Computed values

When the reaction CHCHNH2* → CHCHNH* + H* on Si-terminated NiSi2(111) is calculated with RPBE//rev-vdW-DF2 (remark: not checked against measurements), the reaction energy with each species adsorbed separately is -0.31 eV.
When the jump of one solute Ge atom into a neighboring Ir vacancy in Ir (space group Fm-3m) (2.72 Å jump with fractional vector 0, 0.5, 0.5) is calculated with PBEsol (remark: not checked against measurements), the migration barrier is 0.24 eV.
When the gas-phase reaction HF + SiH(NH2)3 → H2 + SiF(NH2)3 (second reactant: a molecular model of a hydride on nitride; surface modeled: silicon nitride) is calculated with CCSD(T)//ωB97X-D3(BJ) (remark: not checked against measurements), the Δ_rH(298 K) is -155.7 kJ/mol.
When H transfer from adsorbed cyclo[C(CH2)CHCHCHCH] to the Si-terminated PtSi(011) surface (indexed with b < a < c) to form adsorbed cyclo[C(CH2)CCHCHCH] is calculated with r2SCAN+rVV10//rev-vdW-DF2 (remark: the same calculation in rev-vdW-DF2 missed its lab check; only an estimate, as no saddle converged), the transition-state energy relative to the adsorbed reactant is 1.71 eV and the saddle-point energy with respect to the gaseous reactant is -1.58 eV.
We ran RPBE-D3//r2SCAN+rVV10 on AlCl3 on the α-cristobalite SiO2(101) facet with 4.9 NH2 moieties per nm² (non-dissociative adsorption, θ = 0.61 nm⁻²) (remark: not checked against measurements; the surface is metastable, as it has a lower form) and found that its E_ads (vs. ½ Al2Cl6) is -1.58 eV.
When layered hexagonal GaN doped with 4.17 cat% B, held flat (film constrained in plane to the (0001) net of the wurtzite phase, equibiaxial strain -2%, alloy modeled by one Ga46B2N48 SQS) is calculated with r2SCAN+rVV10, the mean Bader charge on Ga atoms is 1.67 e, the mean Bader charge on B atoms is 2.29 e and the mean Bader charge on N atoms is -1.70 e.
When aqueous-phase scission of the scandium–oxygen bond in ScF2(H2O)-OSc(OH)2(H2O) (a molecular model for Sc2O3) by HF (3 additional explicit water molecules, 1 M etchant, pathway in which the metal first binds the incoming group) is calculated with r2SCAN-D4/SMD//B3LYP-D4 (remark: this method missed its lab check; the change with temperature is unreliable; rough, as its top isn't a saddle; the metal has fewer neighbors than in many solids, so may react far more easily than its film; the metal may hold too few waters; ωB97M-V's barriers on metals are below measured ones; forms with a further bridge, which can be much lower, were left out), the log10 of the pseudo-first-order Eyring rate constant per bond in s⁻¹ at 80 °C and 1 mol/L etchant is 6.2.
We ran scalar-relativistic ωB97M-V on the isolated neutral Sc–W diatomic system (lowest state found, referenced to the free atoms) (remark: not checked against measurements) and found that its E_int at R = 0.7 Å is 632.8 eV, its E_int at R = 0.8 Å is 369.3 eV and its E_int at R = 0.9 Å is 220.5 eV.